First-principles data

ordered GaTe₀.₅Se₀.₅, sheet by rev-vdW-DF2 (remark: doubtful) -> electron affinity 4.12 eV
S₂Si, sheet, 2L, parallel orientation, S eclipsing S by HSE12s -> electron affinity 4.86 eV